Simulation summary

Formula; Symmetry; Theory; Result
Rb2SnP2; Ibam; r2SCAN+rVV10; "average volume of rubidium atoms by Bader partitioning 31.1 Å^3; average volume of tin atoms by Bader partitioning 20.9 Å^3; average volume of phosphorus atoms by Bader partitioning 42.0 Å^3"
U₃MgCs₂O₁₂; R3̄m, rhombohedral; DFT (r2SCAN); "average volume of cesium atoms by Bader partitioning 39.7 Å^3; average volume of magnesium atoms by Bader partitioning 4.7 Å^3; average volume of uranium atoms by Bader partitioning 14.1 Å^3; average volume of oxygen atoms by Bader partitioning 16.5 Å^3"
NaCs₂SbF₆; R3̄m, rhombohedral; DFT (r2SCAN); "average volume of cesium atoms by Bader partitioning 35.3 Å^3; average volume of sodium atoms by Bader partitioning 8.0 Å^3; average volume of antimony atoms by Bader partitioning 14.9 Å^3; average volume of fluorine atoms by Bader partitioning 17.1 Å^3"
PuSc₂S₄; Cmcm, orthorhombic; DFT (r2SCAN); "average volume of scandium atoms by Bader partitioning 10.3 Å^3; average volume of plutonium atoms by Bader partitioning 20.7 Å^3; average volume of sulfur atoms by Bader partitioning 26.0 Å^3"
C₁₇H₁₄N₄OS; P1̄, triclinic; r2SCAN+rVV10; "average volume of carbon atoms by Bader partitioning 9.6 Å^3; average volume of hydrogen atoms by Bader partitioning 6.2 Å^3; average volume of oxygen atoms by Bader partitioning 19.1 Å^3; average volume of nitrogen atoms by Bader partitioning 13.4 Å^3; average volume of sulfur atoms by Bader partitioning 26.9 Å^3"
bromine pentafluoride; Cmc2₁, orthorhombic; r2SCAN+rVV10; "average volume of bromine atoms by Bader partitioning 10.9 Å^3; average volume of fluorine atoms by Bader partitioning 14.9 Å^3"
CuHo₂SrO₅; Pnma, orthorhombic; r2SCAN+U; "average volume of strontium atoms by Bader partitioning 17.4 Å^3; average volume of holmium atoms by Bader partitioning 12.4 Å^3; average volume of copper atoms by Bader partitioning 9.6 Å^3; average volume of oxygen atoms by Bader partitioning 13.1 Å^3"
MnZn2Ga; P4/mmm; DFT (r2SCAN); "average volume of manganese atoms by Bader partitioning 12.6 Å^3; average volume of zinc atoms by Bader partitioning 13.8 Å^3; average volume of gallium atoms by Bader partitioning 15.7 Å^3"
MgNa₂F₄; Pbam, orthorhombic; DFT (r2SCAN); "average volume of sodium atoms by Bader partitioning 8.0 Å^3; average volume of magnesium atoms by Bader partitioning 4.5 Å^3; average volume of fluorine atoms by Bader partitioning 15.3 Å^3"
AgCu₄Pd₄; P1̄, triclinic; DFT (r2SCAN); "average volume of palladium atoms by Bader partitioning 15.6 Å^3; average volume of copper atoms by Bader partitioning 11.6 Å^3; average volume of silver atoms by Bader partitioning 15.0 Å^3"
Nb₆ZrCl₁₈; R3̄, rhombohedral; r2SCAN+rVV10; "average volume of zirconium atoms by Bader partitioning 11.8 Å^3; average volume of niobium atoms by Bader partitioning 13.7 Å^3; average volume of chlorine atoms by Bader partitioning 27.0 Å^3"
CuTiS2; R3m; DFT (r2SCAN); "average volume of copper atoms by Bader partitioning 13.0 Å^3; average volume of titanium atoms by Bader partitioning 10.0 Å^3; average volume of sulfur atoms by Bader partitioning 21.1 Å^3"
Cs₃HIBr; P2₁/m, monoclinic; r2SCAN+rVV10; "average volume of cesium atoms by Bader partitioning 40.5 Å^3; average volume of hydrogen atoms by Bader partitioning 18.0 Å^3; average volume of iodine atoms by Bader partitioning 63.6 Å^3; average volume of bromine atoms by Bader partitioning 46.6 Å^3"
Mg3ZnIn2; P4/mmm; DFT (r2SCAN); "average volume of magnesium atoms by Bader partitioning 7.7 Å^3; average volume of zinc atoms by Bader partitioning 31.6 Å^3; average volume of indium atoms by Bader partitioning 35.5 Å^3"
K₂PbSe₂O₆; R3̄m, rhombohedral; DFT (r2SCAN); "average volume of potassium atoms by Bader partitioning 20.1 Å^3; average volume of lead atoms by Bader partitioning 21.8 Å^3; average volume of selenium atoms by Bader partitioning 17.5 Å^3; average volume of oxygen atoms by Bader partitioning 16.8 Å^3"
KTlTe; Pnma; r2SCAN+rVV10; "average volume of potassium atoms by Bader partitioning 23.5 Å^3; average volume of thallium atoms by Bader partitioning 36.1 Å^3; average volume of tellurium atoms by Bader partitioning 51.0 Å^3"
Pr3Si2O7Cl3; P21; DFT (r2SCAN); "average volume of praseodymium atoms by Bader partitioning 17.6 Å^3; average volume of silicon atoms by Bader partitioning 2.8 Å^3; average volume of oxygen atoms by Bader partitioning 14.9 Å^3; average volume of chlorine atoms by Bader partitioning 26.1 Å^3"
Ca2Ir2In3Al; Cm; DFT (r2SCAN); "average volume of calcium atoms by Bader partitioning 14.0 Å^3; average volume of iridium atoms by Bader partitioning 30.5 Å^3; average volume of indium atoms by Bader partitioning 24.2 Å^3; average volume of aluminum atoms by Bader partitioning 11.8 Å^3"
Ta₂RuO₇F; Cmmm, orthorhombic; DFT (r2SCAN); "average volume of ruthenium atoms by Bader partitioning 10.1 Å^3; average volume of tantalum atoms by Bader partitioning 8.6 Å^3; average volume of oxygen atoms by Bader partitioning 12.8 Å^3; average volume of fluorine atoms by Bader partitioning 12.2 Å^3"
Zr5H8; I4/m; DFT (r2SCAN); "average volume of zirconium atoms by Bader partitioning 16.1 Å^3; average volume of hydrogen atoms by Bader partitioning 6.8 Å^3"
Zn₂Cu₃Ni₃B; P6̄2m, hexagonal; DFT (r2SCAN); "average volume of nickel atoms by Bader partitioning 11.1 Å^3; average volume of copper atoms by Bader partitioning 11.4 Å^3; average volume of zinc atoms by Bader partitioning 11.5 Å^3; average volume of boron atoms by Bader partitioning 7.1 Å^3"
VAgBaS₄; P2₁/m, monoclinic; r2SCAN+rVV10; "average volume of silver atoms by Bader partitioning 19.5 Å^3; average volume of barium atoms by Bader partitioning 26.8 Å^3; average volume of vanadium atoms by Bader partitioning 9.2 Å^3; average volume of sulfur atoms by Bader partitioning 27.5 Å^3"
Ni₅Ge; C2/m, monoclinic; DFT (r2SCAN); "average volume of nickel atoms by Bader partitioning 10.6 Å^3; average volume of germanium atoms by Bader partitioning 12.3 Å^3"
SnSc₂MgO₆; R3, rhombohedral; DFT (r2SCAN); "average volume of magnesium atoms by Bader partitioning 4.8 Å^3; average volume of scandium atoms by Bader partitioning 8.5 Å^3; average volume of tin atoms by Bader partitioning 10.1 Å^3; average volume of oxygen atoms by Bader partitioning 13.8 Å^3"
AgSrBa; I4mm, tetragonal; DFT (r2SCAN); "average volume of barium atoms by Bader partitioning 39.6 Å^3; average volume of strontium atoms by Bader partitioning 37.3 Å^3; average volume of silver atoms by Bader partitioning 45.4 Å^3"
Ti7Cr6; C2/m; DFT (r2SCAN); "average volume of titanium atoms by Bader partitioning 13.4 Å^3; average volume of chromium atoms by Bader partitioning 17.5 Å^3"
InNiCoZr; F4̄3m, cubic; DFT (r2SCAN); "average volume of zirconium atoms by Bader partitioning 13.8 Å^3; average volume of cobalt atoms by Bader partitioning 15.2 Å^3; average volume of nickel atoms by Bader partitioning 15.7 Å^3; average volume of indium atoms by Bader partitioning 17.9 Å^3"
Co₂Mn₃TiP₆O₂₄; P1, triclinic; r2SCAN+U; "average volume of cobalt atoms by Bader partitioning 10.8 Å^3; average volume of manganese atoms by Bader partitioning 7.4 Å^3; average volume of titanium atoms by Bader partitioning 6.7 Å^3; average volume of phosphorus atoms by Bader partitioning 2.8 Å^3; average volume of oxygen atoms by Bader partitioning 14.9 Å^3"
C₄H₇NO₂S; P2₁2₁2₁, orthorhombic; r2SCAN+rVV10; "average volume of carbon atoms by Bader partitioning 7.4 Å^3; average volume of hydrogen atoms by Bader partitioning 4.8 Å^3; average volume of oxygen atoms by Bader partitioning 17.0 Å^3; average volume of nitrogen atoms by Bader partitioning 10.3 Å^3; average volume of sulfur atoms by Bader partitioning 25.3 Å^3"
La4Ir2In5; P2/m; DFT (r2SCAN); "average volume of lanthanum atoms by Bader partitioning 23.2 Å^3; average volume of iridium atoms by Bader partitioning 26.0 Å^3; average volume of indium atoms by Bader partitioning 31.3 Å^3"
Bi; Cmmm; r2SCAN+rVV10; average volume of bismuth atoms by Bader partitioning 34.0 Å^3
strontium diselenite; P1̄, triclinic; DFT (r2SCAN); "average volume of strontium atoms by Bader partitioning 16.6 Å^3; average volume of selenium atoms by Bader partitioning 16.6 Å^3; average volume of oxygen atoms by Bader partitioning 15.7 Å^3"